First-principles data

compound  system  functional  remark  ⁷¹Ga quadrupole coupling C_Q (eQV_zz/h) [MHz]  electric-field-gradient (EFG) asymmetry η
InGaZnO$_4$ quenched into the amorphous state at 3 K ps⁻¹  Ga atom (bonded to 5 O; 3.86 Å from the defect) at interstitial H (charge +1; as a hydroxyl; nearest metals Ga at 2.5 Å, Ga at 2.5 Å, In at 2.7 Å, In at 2.7 Å and In at 3.0 Å)  r²SCAN  such values missed their lab check; a learned potential made the glass  -19.9  0.52